Calculated properties

Calculations on V2GaC [P63/mmc] (+0.5% uniaxial strain along [1-100]) with PET-MAD-S 1.6 (machine-learned potential) yield a cell volume per atom of 12 Å³/atom.
With r²SCAN+D4, we obtain for C6H8B2O4 [P-1] a calculated smallest direct gap of 3.748 eV.
With evGW0@r²SCAN, we obtain for Ca4N2HCl [R-3m] a calculated smallest direct gap of 3.563 eV.
With mBEEF, we obtain for InAl$_5$P$_3$Sb$_3$ [P3m1] ((0001) biaxial strain, ε = +0.8%) a cell volume per atom of 26 Å³/atom.
Calculations on Au$_5$Ag [P-62m] with TM yield a cell volume per atom of 17 Å³/atom.
With SCAN, we obtain for AgCu4NiBi2 [Pm] (remark: doubtful: it includes the strain energy of another functional's geometry) a formation energy of 0.2 eV atom⁻¹.
With r²SCAN-L, we obtain for SnCd$_3$SeTe$_3$ [Amm2] (+3% [100]/[010] shear strain) a strain-induced change in total energy of 1.029 meV atom⁻¹ and a shear stress component of 0.311 GPa.
Calculations on C$_6$F$_4$Br$_2$ [P2$_1$/c] with r²SCAN+D3(BJ) yield a mean radius of the first coordination shell around the bromine site of 1.868 angstrom.
Calculations on P2O5 [P63/mmc] with TPSS yield a calculated band-gap energy of 1.9 eV. Measurements on P2O5 (amorphous) find an optical gap of 8.6 eV (UV absorption edge).
Calculations on TiCoGe [P-62m] (under an applied pressure of 5 GPa) with PET-OMat-S (machine-learned potential) yield a cell volume per atom of 13 Å³/atom.
With HLE17, we obtain for C$_{18}$H$_{12}$P$_4$ [P-1] (under an applied pressure of 3 GPa) a m$_e$* of 0.65 m0.
Calculations on CaFe$_3$O$_4$ [Pm-3m] (↑↑↓) with PBEsol+SOC yield a magnetization M of 0.5 μB/atom.
Calculations on La$_3$Zn$_2$Hg$_4$ [C2/m] (in the unit cell of La$_3$Zn$_2$In$_4$) with vdW-DF3-opt1 yield an electronic density of states near the Fermi level (within about 0.2 eV) of 0.966 states/eV per atom.
With PBEsol, we obtain for IrPt$_3$ [Pm-3m] (remark: doubtful) an electronic density of states near the Fermi level (within about 0.2 eV) of 1.558 states/eV per atom and a Fermi-surface average of v$_F$ of 3.281 10⁵ m/s.
Calculations on MgNa$_2$SnTe$_4$ [I-4] with LDA yield a m$_e$* of 0.59 m0.
With rVV10, we obtain for C6H6BFO2 [P21/c] (+2% biaxial strain in the (010) plane) a calculated smallest direct gap of 3.741 eV.